Calculated properties

aminated monoclinic HfO2(001), with 3.8 bridging NH2 and 3.8 bridging OH per nm², reaction N-H* + MoO2Cl2 → N-MoO2Cl* + HCl at a full inhibitor layer of aniline (bound by aniline + NH2* → C6H6N* + NH3; 3.8 per nm²), less one molecule per cell,, 1.06 nm² cell, gas at 10 Pa by transition-state theory on HSE06-D3(BJ)//r²SCAN+rVV10 (remark: not checked against measurements; an unconfirmed saddle; the slab has a lower form; with estimated vibrations) → log10 of the net rate per site in s⁻¹ at 250 °C, for this reaction in the absence of competing ones 3.8, log10 of the net rate per site in s⁻¹ at 400 °C, for this reaction in the absence of competing ones 3.7, log10 of the net rate per site in s⁻¹ at 550 °C, for this reaction in the absence of competing ones 2.9
bare Cu(111) surface, reaction HfCp(OMe)3 → Hf(C5H5)(OMe)2* + OMe* (HfCp(OMe)3 = (cyclopentadienyl)trimethoxohafnium) at a full inhibitor layer of acetylacetone (enol) (bound by Hacac → C5H7O2* + ½ H2; 2.7 per nm²), 1.48 nm² supercell by r²SCAN+rVV10 (remark: an unconfirmed saddle; the inhibitors move aside, over an unknown barrier) → Bader charge on the reacting Cu atom in the transition state 0.20 e, Bader charge on the reacting Hf atom in the transition state 2.58 e, Bader charge on the reacting O atom in the transition state -1.14 e
bare TiN(100) surface, tris(methylcyclopentadienyl)yttrium adsorbed on a full inhibitor layer of butanethiol (bound by BuSH → C4H9S* + ½ H2; 5.6 per nm²), 1.78 nm² supercell by transition-state theory on optB88-vdW//r²SCAN+rVV10 (remark: not checked against measurements; its electronic state is in doubt; the reference layer relaxed to a lower form; with estimated vibrations) → log10(k_des/s⁻¹) for molecular desorption at 150 °C 10.5, log10(k_des/s⁻¹) for molecular desorption at 250 °C 12.0, log10(k_des/s⁻¹) for molecular desorption at 350 °C 13.0
α-cristobalite SiO2(101) with a surface OCH3 density of 4.9 nm⁻², reaction OMe* + RuO4 → RuO4(OMe)* (bound by one of its O in the place of that OMe), 1.63 nm² supercell by rev-vdW-DF2//r²SCAN+rVV10 (remark: not checked against measurements) → adsorbed-product state energy with respect to the isolated reactants 0.69 eV
bare W(110) surface, reaction ZrCp(NMe2)3 → Zr(C5H5)(NMe2)2* + NMe2* (ZrCp(NMe2)3 = (cyclopentadienyl)tris(dimethylamido)zirconium) at a full inhibitor layer of (dimethylamino)trimethylsilane (bound by SiMe3(NMe2) → SiC5H14N* + ½ H2; 2.0 per nm²), 1.48 nm² supercell by r²SCAN+rVV10 (remark: not checked against measurements; a product has no bond to the surface, and might desorb; the inhibitors move aside, over an unknown barrier) → adsorbed-product state energy with respect to the isolated reactants 0.57 eV
bare Ru(0001), tricarbonyl(trimethylenemethane)ruthenium adsorbed on a full inhibitor layer of (tert-butyl)(dimethylamino)dimethylsilane (bound by SiMe2(tBu)(NMe2) → SiC8H20N* + ½ H2; 1.9 per nm²), 1.57 nm² cell by optB88-vdW//r²SCAN+rVV10 (remark: not checked against measurements; it binds more strongly between the inhibitors) → ΔE_ads for the molecularly adsorbed state (negative = stable) -0.79 eV
β-Si3N4(0001) with 6.0 OH and 6.0 NH per nm², carrying the product of O-H* + Ru(dmpd)2 → O-Ru(dmpd)* + Hdmpd, reaction Ru(dmpd)* + H2 → RuH* + Hdmpd, 1.50 nm² slab cell, gas phase at 10 Pa by transition-state theory on HSE06-D3(BJ)//r²SCAN+rVV10 (remark: not checked against measurements; a spin crossing wasn't calculated; the precursor's own reaction is doubtful; the product can fall back, so it assumes a further step that takes 1 s; the saddle may be that of another motion; the slab has a lower form) → log10 of the net rate per site in s⁻¹ at 150 °C, for this reaction in the absence of competing ones -9.7, log10 of the net rate per site in s⁻¹ at 250 °C, for this reaction in the absence of competing ones -9.9, log10 of the net rate per site in s⁻¹ at 350 °C, for this reaction in the absence of competing ones -9.2, log10 of the net rate per site in s⁻¹ at 450 °C, for this reaction in the absence of competing ones -6.6